## gaseous RuF2(OH), name: difluoro(hydroxo)ruthenium
r2SCAN-D4//ωB97X-D3(BJ) results
remark: not checked against measurements
vertical ionisation energy (VIE): 9.88 eV
adiabatic ionization potential: 9.43 eV
vertical electron affinity (VEA): 1.94 eV

## gaseous NiCl2(C2H4), name: dichloro(ethylene)nickel
PBE0-D3(BJ)//ωB97X-D3(BJ) results
remark: not checked against measurements
vertical ionisation energy (VIE): 9.97 eV
AIE (cation rearranges): 9.16 eV
vertical electron affinity (VEA): 2.39 eV
AEA: 2.75 eV
vertical detachment energy (VDE) of the anion: 3.10 eV

## gaseous AlFI, name: fluoroiodoaluminium
CCSD(T)//ωB97X-D3(BJ) results
remark: not checked against measurements
vertical ionisation energy (VIE): 8.50 eV
vertical electron affinity (VEA): 1.89 eV
AEA: 2.43 eV
vertical detachment energy (VDE) of the anion: 2.84 eV

## gaseous CdBr2, name: cadmium dibromide
CCSD(T)//ωB97X-D3(BJ) results
vertical ionisation energy (VIE): 10.58 eV

## gaseous GeH2(OMe)2, name: dimethoxygermane
PBE0-D3(BJ)//ωB97X-D3(BJ) results
remark: not checked against measurements
vertical ionisation energy (VIE): 9.87 eV
adiabatic ionization potential: 9.33 eV

## gaseous THF, name: tetrahydrofuran
B2GP-PLYP-D3(BJ)//ωB97X-D3(BJ) results
vertical ionisation energy (VIE): 9.57 eV
adiabatic ionization potential: 9.32 eV

## gaseous RhCp(C2H4)2, name: (cyclopentadienyl)bis(ethylene)rhodium
r2SCAN-D4//ωB97X-D3(BJ) results
remark: not checked against measurements
vertical ionisation energy (VIE): 7.28 eV
adiabatic ionization potential: 6.84 eV

## gaseous ZnMeCl, name: chloro(methyl)zinc
B2GP-PLYP-D3(BJ)//ωB97X-D3(BJ) results
vertical ionisation energy (VIE): 10.94 eV

## gaseous StBu, name: tert-butanethiyl radical
PBE0-D3(BJ)//ωB97X-D3(BJ) results
remark: not checked against measurements
vertical ionisation energy (VIE): 8.69 eV
AIE (cation rearranges): 6.30 eV
vertical electron affinity (VEA): 1.84 eV
vertical detachment energy (VDE) of the anion: 1.96 eV

## gaseous CuF(OH), name: fluoro(hydroxo)copper
PBE0-D3(BJ)//ωB97X-D3(BJ) results
remark: not checked against measurements
vertical ionisation energy (VIE): 11.22 eV

## gaseous SOF3, name: trifluorooxosulfur
CCSD(T)//ωB97X-D3(BJ) results
remark: not checked against measurements
vertical ionisation energy (VIE): 11.50 eV
adiabatic ionization potential: 8.53 eV
vertical electron affinity (VEA): 2.74 eV
vertical detachment energy (VDE) of the anion: 5.41 eV

## gaseous AlCl(OtBu), name: (tert-butoxo)chloroaluminium
PBE0-D3(BJ)//ωB97X-D3(BJ) results
remark: not checked against measurements
vertical ionisation energy (VIE): 8.40 eV
AIE (cation rearranges): 6.99 eV
vertical electron affinity (VEA): 1.31 eV
AEA: 1.82 eV
vertical detachment energy (VDE) of the anion: 2.36 eV